DFT results

Q: What does DFT-PBEsol give for the band of the O-H stretch of OH bonded to Si (one mode per cell) at the reacting site after the step O-H* + SiH3(NiPr2) → O-SiH3* + HNiPr2 on amorphous SiO2 with 4.1 OH per nm² (1.5 nm² cell) (remark: such values missed their lab check in r2SCAN+rVV10; one small patch, and a learned potential made the glass; the product may have lower forms)?
A: The harmonic vibrational frequency is 3543 1/cm.

Q: What does r²SCAN+rVV10 give for the band of the Si-H stretch of SiH2 bonded to two Si (the lower in wavenumber of 2 such; one mode per cell) at the reacting site before the step H* + H* → H2(g) (with one atom from each of two neighbouring top atoms that aren't dimerised (SiH-H and GeH-H); each site atom also has an outer H) on H-passivated Si(001)-2×1 (A_cell = 2.4 nm²)?
A: The harmonic vibrational frequency is 2162 1/cm, the fundamental frequency in the Morse oscillator model is 2085 1/cm and the harmonic vibrational frequency upon H-to-D isotopic substitution is 1550 1/cm.